Computed values

We ran TPSS on tetragonal Cr5MoGe2 (#115) and found that its calculated band-gap energy is 0.00 eV. When Fe substituting for Pd in PdIn (Pm-3m) (1 in 16) is calculated with LDA (remark: doubtful: it includes the strain energy of another functional's geometry), the substitution energy is 1.77 eV. When nickel at the vanadium position in scheelite-type YVO4 (dopant: Ni, 25%) is calculated with HSE06 (remark: doubtful: the cells may be in different spin or electronic states, so their differences needn't come from the stated change), the calculated energy of the lowest unoccupied state relative to the highest occupied state is 0.975 eV. We ran HSE06 on Bi substituting for Ta (site 2 of 2) in Ta2WMoN4 (P2/m) (1 in 8) and found that its substitution energy is 7.55 eV. When a (110)-oriented slab of TaNiAl2 (around 8 Å in thickness, indices relative to the ordered structure's axes, outermost Al exchanged for Ge) is calculated with PBEsol (remark: doubtful), the density of states N(E) averaged over approximately E_F ± 0.2 eV is 0.378 states/eV per atom. When a neutral O vacancy (next to 2 Cr and 2 Fe) in MgCr3Fe2O8 (R3m) (28-atom cell) is calculated with r²SCAN, the average nearest-neighbor outward relaxation at the defect site is -0.013 Å and the greatest distance moved by any host atom is 0.145 Å. We ran WC on the (101) surface plane of paratellurite (TeO2) (4.1 Å slab) (remark: doubtful: it includes the strain energy of another functional's geometry) and found that its surface energy σ is 0.50 J m⁻². We ran PET-OMAD-S (machine-learned potential) on neutral germanium on the gold site (site 3 of 3) in tetragonal Ba2Au4AlGe3 (#115) (30-atom cell, μ_i = μ_i(pure element)) and found that its formation enthalpy is 0.33 eV.